* HNEt2 adsorbed on α-quartz SiO2(0001) with 9.7 geminal silanols per nm², coverage 0.70 per nm², reacted: C4H12N (with H from the surface, unbound): HSE06-D3//r2SCAN+rVV10 (remark: the same calculation in r2SCAN+rVV10 missed its lab check; other products may be lower) adsorption energy of the reacted state relative to the gas-phase molecule (negative if exothermic) -0.91 eV
* thermal ALD growth of Ir on Ir(111) from alternating pulses of [Ir(Me-amd)(CO)$_2$] and N$_2$H$_4$, doses: 10 Pa for 2 s then 100 Pa for 10 s, with 5 s purges, Me-amd: N,N'-dimethylacetamidinate: a mean-field microkinetic model on RPBE//rev-vdW-DF2 (worse than guessing on published processes) (remark: this model missed its lab check; the model has no sink for the precursor's carbon, so any that stays limits growth; near this end, growth that counts as self-limited may still rise with the dose) lowest deposition temperature within the ALD window, scanned from 50 to 400 °C 250 °C
* hydroxylated α-Al2O3(0001), with 15.3 bridging OH per nm², Al atom (bonded to H and 2 C, and to O of the surface) of intact adsorbed AlHMe2, coverage 0.73 per nm²: r2SCAN+rVV10 interatomic distance between bonded Al and H atoms 1.63 angstrom, shortest Al-C bond distance 1.98 angstrom, maximum bond distance r$_{max}$(Al–C) 1.99 angstrom, Al–O bond length to the surface 1.90 angstrom, vertical offset Δz from the highest non-H atom of the pre-adsorption surface 2.0 angstrom
* CC(O)O adsorbed on Mo(110): rev-vdW-DF2 minimum adsorbate–surface C–Mo distance 2.07 angstrom, minimum adsorbate–surface O–Mo distance 2.16 angstrom, intramolecular C–C bond length of the adsorbed species 1.43 angstrom, longest C-O bond length in the adsorbate 1.35 angstrom
* cerium-doped Hf$_{0.5}$Zr$_{0.5}$O$_2$ in the polar Pca2_1 phase, Ce on 18.8% of cation sites, zero pressure, one Hf$_{13}$Zr$_{13}$Ce$_6$O$_{64}$ SQS: DFT (r2SCAN) (remark: not checked against measurements) VRH bulk modulus 207 GPa, shear modulus (Voigt–Reuss–Hill average) 95 GPa
* chlorine substituting for oxygen in amorphous InGaZnO$_4$, O site originally coordinated by Ga (1.82 Å), Zn (2.01 Å) and In (2.11 Å): HISS (remark: a learned potential made the glass; not checked against measurements; one site in one model; the ion has left its site, so it's more like an interstitial near a neutral vacancy) transition level (+/-) below E$_c$ -0.28 eV
* gas-phase dissociation TiCl4(NMe3) → TiCl4 + NMe3: r2SCAN-D4//ωB97X-D3(BJ) (remark: not checked against measurements) D_0 0.66 eV
* isolated neutral B–Br atom pair, lowest of the calculated electronic states: scalar-relativistic r2SCAN ε$_{HOMO}$(R = 0.9 Å) -3.72 eV, ε$_{HOMO}$(R = 1 Å) -4.09 eV, ε$_{HOMO}$(R = 1.1 Å) -4.33 eV, ε$_{HOMO}$(R = 1.2 Å) -4.53 eV, ε$_{HOMO}$(R = 1.3 Å) -4.72 eV, ε$_{HOMO}$(R = 1.4 Å) -4.94 eV
* β-Si3N4(0001) with 6.0 NH2 and 6.0 NH per nm², band of the wag of CH2 bonded to C and Si (mixed with the rock of CH3 bonded to C; one mode per cell) at the reacting site after the step N-H* + Si(nPr)Cl3 → N-Si(nPr)Cl2* + HCl, 1.5 nm² cell: rev-vdW-DF2 (remark: not checked against measurements; the product may have lower forms) per-cell infrared absorption intensity for light polarized normal to the surface 0.3 km/mol
* cobalt metal (Fm$\bar{3}$m), $\mathrm{N_{i}}$, ferromagnetic state, most favorable site, N–Co coordination number 6: RPBE minimum N-Co distance 1.87 angstrom, distance from N to the nearest ideal Co lattice site 1.78 angstrom
* GaN (wurtzite), B content 4.17% of cation sites, (0001) film, 0% biaxial strain, one Ga$_{46}$B$_2$N$_{48}$ SQS: r2SCAN+rVV10 mean Bader charge on Ga atoms 1.67 e, mean Bader charge on B atoms 2.20 e, mean Bader charge on N atoms -1.69 e
* polar orthorhombic (Pca21) Hf0.5Zr0.5O2 with Si on 6.25% of the cation sites, stress-free, one quasi-random Hf15Zr15Si2O64 cell: DFT (LDA) (remark: not checked against measurements) ε$_∞$ (mean) 5.20
* gas-phase dissociative ionization e⁻ + AlMe2(StBu) → AlMe2⁺ + StBu + 2 e⁻: PBE0-D3(BJ)//ωB97X-D3(BJ) (remark: not checked against measurements) thermochemical threshold at 0 K 10.05 eV
* Al_Hf at the 180° domain wall on (010) in polar orthorhombic Hf$_{0.5}$Zr$_{0.5}$O$_2$ (space group Pca2_1), with the tetragonal pattern reversed and the polar layers in register, which is locally Pbca, cations ordered in planes that alternate along c, at +1% biaxial strain across the polar axis, charge -1, defect at (0, 0, 0) of the non-polar parent's cell, one defect per 53 Å² of wall, wall moving with oxygen crossing the cation plane: HSE06 on r2SCAN+rVV10 geometries (remark: not checked against measurements; uncorrected for its images' field, which can attract the wall) energy barrier for the domain wall to step through the defect in the easier direction 0.720 eV, ΔE‡ of the domain-wall step through the defect, harder direction 1.041 eV, highest overall energy barrier for domain-wall motion past the defect in the easier direction 1.263 eV, overall energy barrier for the domain wall to pass the defect, harder direction 1.265 eV
* amorphous Ga-Zn mixed oxide with a molar Ga-to-Zn ratio of 2:1, Ga atom (neighbours O at 1.87, 1.88 and 1.88 Å; H at 1.66 Å; nearest metal Zn at 2.90 Å; 1.66 Å from the defect) at an O vacancy holding one H (charge 0; as H on metal; the missing O was bonded to 2 Ga and 1 Zn; nearest metals Ga at 1.7 Å, Ga at 2.1 Å, Zn at 2.2 Å, Ga at 3.1 Å and Ga at 3.3 Å): DFT (r2SCAN) (remark: not checked against measurements; a learned potential made the glass; it may ionize in a larger cell; this method's Ga and In couplings were 30 to 70% too small in two measured radicals; the isotropic part lacks core polarization; this form is never the stable one in HSE06) isotropic hyperfine coupling a$_{iso}$ of gallium-69 -49.7 MHz, gallium-69 principal hyperfine value of least magnitude -42.7 MHz, ⁶⁹Ga hyperfine tensor eigenvalue of second-largest magnitude -52.4 MHz, ⁶⁹Ga hyperfine tensor eigenvalue of greatest magnitude -54.0 MHz
* Co_6 cluster on 1L-WS$_2$, lowest total energy among the structures sampled, no cluster-surface reaction: DFT (PBEsol) (remark: the same calculation in r2SCAN+rVV10 missed its lab check; rests on an intact structure that is metastable against reacting with the surface) binding energy per atom relative to isolated adatoms (positive = bound) 0.71 eV, dissociation energy for loss of one atom as an isolated adatom 1.34 eV, energy per atom above the bulk-metal reference 1.94 eV, cohesive energy per atom of the adsorbed cluster, including its bonding to the surface, vs. free atoms (positive = bound) 3.88 eV, E_4 + E_2 − E$_N$ (adsorbed clusters, N the total number of atoms) 1.23 eV, E_3 + E_3 − E$_N$ (adsorbed clusters, N the total number of atoms) 1.00 eV
* gas-phase dissociation Hf(NEtMe)4 → Hf(NEtMe)3 + NEtMe: B2GP-PLYP-D3(BJ)//ωB97X-D3(BJ) (remark: not checked against measurements) D_0 4.21 eV
* gaseous P(tBu)Cl2, name: (tert-butyl)dichlorophosphine: ωB97M-V//ωB97X-D3(BJ) P 3p contribution to the orbital occupied by the extra electron at the optimized anion geometry 67 %, Cl 3p contribution to the orbital occupied by the extra electron at the optimized anion geometry 25 %, root-mean-square orbital radius r$_{rms}$ of the excess electron (relaxed anion) 1.9 angstrom
* substrate-free MoS$_2$ monolayer with sulfur vacancies on 1/16 of its top-face S sites and adsorbed N$_2$O, coverage 0.72 per nm², reacted: split into N2 (unbound) and O (on Mo), 1 N-O bond opened: RPBE-D3//r2SCAN+rVV10 (remark: not checked against measurements; other products may be lower) adsorption energy of the reacted state relative to the gas-phase molecule (negative if exothermic) -4.36 eV
* gas-phase dissociative ionization e⁻ + n-C5H12 → nPr⁺ (rearranged) + C2H5 + 2 e⁻, parent molecule: pentane: B2GP-PLYP-D3(BJ)//ωB97X-D3(BJ) (remark: this method's mean absolute error is over its lab check's limit) thermochemical threshold at 0 K 10.79 eV
* the gas-phase ligand exchange ScCl3 + Al(CH3)3 → Sc(CH3)Cl2 + Al(CH3)2Cl: ωB97X-D3(BJ) reacting Sc-Cl bond length in reactant 1 2.27 angstrom, Mayer bond index for the Sc-Cl bond that reacts in the first reactant 1.09, first reactant's Hirshfeld charge on scandium 0.70 e, second reactant's reacting Al–C bond length 1.96 angstrom, Mayer bond order of the reacting Al-C bond in the second reactant 1.05, Al Hirshfeld charge (reactant 2) 0.59 e
* initially bare Ni(111), after adsorbing 19.2 Cl per nm², removal of one surface atom as NiCl2(g), 0.62 nm² cell: RPBE//r2SCAN+rVV10 (remark: not checked against measurements; a lower structure may exist; a rebuilt layer, which a real surface needn't reach; an upper bound; its electronic state is in doubt) lowest removal energy found among the sites, with any ligands supplied by the surface 0.21 eV
* gallium monophosphide (F$\bar{4}$3m), Frank partial at the edge of a vacancy-type faulted loop, Burgers vector 1/3⟨111⟩, line along ⟨110⟩, fault plane (111), core structure: 5/7 ring, with every atom fourfold, dipole array with cores 16 Å apart: DFT (r2SCAN) (remark: the same calculation in HSE06 missed its lab check; the cell has little or no gap, so it may not be converged; bands overlap or are partly filled) E$_{HOMO}$ − E$_{VBM}$(bulk) over both dislocation cores, with bulk E$_g$ = 1.85 eV 0.77 eV, lowest unoccupied level relative to the bulk VBM (over both cores, bulk band gap 1.85 eV) 0.76 eV
* amorphous HfO2 with 6.7 OH per nm², reaction [CH3S]* + Hf(NMe2)4 → NMe2* + [CH3S]Hf(NMe2)3 (Hf(NMe2)4 = tetrakis(dimethylamido)hafnium) at a full inhibitor layer of methanethiol (bound by MeSH + OH* → CH3S* + H2O; 3.3 per nm²), less one molecule per cell,, 1.19 nm² cell, gas at 10 Pa: transition-state theory on rev-vdW-DF2//r2SCAN+rVV10 (remark: not checked against measurements; from a constrained structure, not a true saddle; in the adsorbed product the ligand only bridges to the surface; one patch of a glass that a learned potential made; the products lie above the transition state; with estimated vibrations) log10 of the net rate per site in s⁻¹ at 150 °C, ignoring competing reactions 0.2, log10 of the net rate per site in s⁻¹ at 250 °C, ignoring competing reactions 0.5, log10 of the net rate per site in s⁻¹ at 350 °C, ignoring competing reactions 0.3